According to PBE+D3(BJ), AlB3N4 [Imm2] (at 1 GPa) (remark: doubtful) has an orientationally averaged effective hole mass (harmonic average) of 1.124 mₑ. At the rev-vdW-DF2 level, Ge4SSe3 [Pm] (-1% biaxial strain in the (001) plane) (remark: doubtful) shows an orientationally averaged effective hole mass (harmonic average) of 0.563 mₑ. At the DFT (PBE) level, YAlN2 [R-3m] shows an orientationally averaged effective hole mass (harmonic average) of 0.480 mₑ. At the mBJ level, PbGeO2 [Cm] (remark: doubtful) shows an orientationally averaged effective hole mass (harmonic average) of 2.683 mₑ. At the mBJ level, Sc2InAlO6 [R3] (-2% biaxial strain in the (0001) plane) (remark: doubtful) shows an orientationally averaged effective hole mass (harmonic average) of 3.687 mₑ. At the DFT-LDA level, CdMnS2 [Cm] (+2.4% uniaxial strain along [100]) (remark: doubtful) shows an orientationally averaged effective hole mass (harmonic average) of 0.766 mₑ. According to DFT (PBEsol), a sheet of P2Se3 (+2% uniaxial strain in its plane, at right angles to a shortest lattice vector, other dimensions held) has an orientationally averaged effective hole mass (harmonic average) of 0.706 mₑ, an E_strain of 2.442 meV/atom and an in-plane uniaxial stress (+ tensile, − compressive) of 0.917 N/m. At the DFT (PBE) level, Na5LiS6 [Amm2] shows an orientationally averaged effective hole mass (harmonic average) of 0.992 mₑ.